formula & symmetry & case & functional & remark & result \\
\hline
Ag5Pd2La4 & P2/m & (001) face, thickness t = 8.9 Å & HSE & - & density of states within about 0.2 eV of the Fermi level 0.625 states/eV per atom \\
AlAu2 & Fm-3m & (110) face, thickness t = 4.2 Å & r2SCAN+SOC & - & density of states within about 0.2 eV of the Fermi level 0.295 states/eV per atom \\
ScGaAl & Pnma & (001) surface, 7.9 Å film & r²SCAN & - & density of states within about 0.2 eV of the Fermi level 0.518 states/eV per atom \\
Y3Au2Zn & P4/mmm & - & r2SCAN+SOC & - & density of states within about 0.2 eV of the Fermi level 0.593 states/eV per atom \\
Ga3Co2Mn & P4/mmm & - & HSEsol & - & density of states within about 0.2 eV of the Fermi level 0.218 states/eV per atom; spin polarisation near the Fermi level -23.28 %; largest spin moment on one atom 3.361 μB \\
CrP2 & C2/m & (100) face, thickness t = 7.1 Å & HSE03 & - & density of states within about 0.2 eV of the Fermi level 0.253 states/eV per atom \\
RhIr8 & I4/mmm & (100) face, thickness t = 16.2 Å & optB88-vdW & - & density of states within about 0.2 eV of the Fermi level 1.212 states/eV per atom \\
AuCu3-type Tl3Y & - & (111) face, thickness t = 10.8 Å & sX-LDA & doubtful & density of states within about 0.2 eV of the Fermi level 0.585 states/eV per atom \\
In2AuPt2La3Mg & Amm2 & (010) face, thickness t = 13.2 Å & r²SCAN & - & density of states within about 0.2 eV of the Fermi level 0.694 states/eV per atom \\
Ti5Rh4Pt & P4/mmm & (101) surface, 11.4 Å film & OFR2 & - & density of states within about 0.2 eV of the Fermi level 0.996 states/eV per atom \\
MgLaYAl & F-43m & - & v2-sregTM & - & density of states within about 0.2 eV of the Fermi level 0.644 states/eV per atom; mean Fermi velocity 2.978 10⁵ m/s \\
Cu2Ag2Co3 & R3m & (11-20) face, thickness t = 6.5 Å & r²SCAN & - & density of states within about 0.2 eV of the Fermi level 0.515 states/eV per atom; spin polarisation near the Fermi level -40.85 %; largest spin moment on one atom 2.115 μB \\
Al2Ag4Mg & R-3m & - & GGA-PBEsol & - & density of states within about 0.2 eV of the Fermi level 0.265 states/eV per atom; shear modulus (Hill average) 26.82 GPa; Young's modulus (Hill average) 71.93 GPa; elastic constant C11 163.5 GPa; elastic constant C12 71.40 GPa; elastic constant C13 59.30 GPa \\
AgAuSc & - & (110) thin film, ≈7 Å thick, Ag → Pd substitution at the outermost Ag sites & HISS & - & density of states within about 0.2 eV of the Fermi level 0.445 states/eV per atom \\
RhMnZr2 & - & (110) thin film, ≈11 Å thick, Mn → Ti substitution at the outermost Mn sites & r²SCAN & - & density of states within about 0.2 eV of the Fermi level 0.719 states/eV per atom; spin polarisation near the Fermi level 25.82 %; largest spin moment on one atom 1.464 μB \\
MoReS3Te & Pmn21 & sheet, 1 layer & MS-B86bl & doubtful: the differences between the cells may be largely numerical noise or rounding & density of states within about 0.2 eV of the Fermi level 0.629 states/eV per atom \\